Simulation summary

DFT (r2SCAN) run on rhombohedral Pd2 Re5 (R-3m, No. 166) finished: total magnetic moment per atom = 0.0 μ_B/atom
DFT (r2SCAN) run on triclinic S6 Sc1 Ti3 (P-1, No. 2) finished: total magnetic moment per atom = 0.0 μ_B/atom
r2SCAN+U run on CeYAl2O6 (R32) (remark: the magnetic order is undecided) finished: total magnetic moment per atom = 0.1 μ_B/atom
r2SCAN+rVV10 run on LiHg2Cd8RuS12 (P1) finished: total magnetic moment per atom = 0.0 μ_B/atom
DFT (r2SCAN) run on orthorhombic Ge1 Nb1 Ru1 (Pnma, No. 62) finished: total magnetic moment per atom = 0.0 μ_B/atom
DFT (r2SCAN) run on monoclinic Al1 Cu2 Ni1 S4 (Pc, No. 7) finished: total magnetic moment per atom = 0.0 μ_B/atom
OFR2 run on hexagonal N1 Sn1 Ti2 (P63/mmc, No. 194) finished: total magnetic moment per atom = 0.0 μ_B/atom
DFT (r2SCAN) run on rhombohedral C2 N2 Sr1 Zr3 (R-3m, No. 166) finished: total magnetic moment per atom = 0.0 μ_B/atom
r2SCAN+rVV10 run on tetragonal Cu1 Mg2 Rh1 Sb2 (P-4m2, No. 115) finished: total magnetic moment per atom = 0.0 μ_B/atom
HSE06+D3 run on orthorhombic F1 H2 In1 O2 (Pmn21, No. 31) finished: total magnetic moment per atom = 0.0 μ_B/atom
DFT (r2SCAN) run on Al12O17 (P63mc) finished: total magnetic moment per atom = 0.0 μ_B/atom
DFT (r2SCAN) run on rhombohedral Al1 Co1 O3 (R32, No. 155) finished: total magnetic moment per atom = 0.0 μ_B/atom
DFT (r2SCAN) run on KV4S8 (R3m) (remark: the magnetic order is undecided) finished: total magnetic moment per atom = 0.4 μ_B/atom
DFT-PBEsol run on Pt3Si (P4/nmm) finished: total magnetic moment per atom = 0.0 μ_B/atom
r2SCAN+rVV10 run on cubic ordered Sn0.5Si0.5I4 (P213, No. 198) finished: total magnetic moment per atom = 0.0 μ_B/atom
DFT (r2SCAN) run on monoclinic Co4 Ge1 Na1 O10 (C2/m, No. 12) finished: total magnetic moment per atom = 0.1 μ_B/atom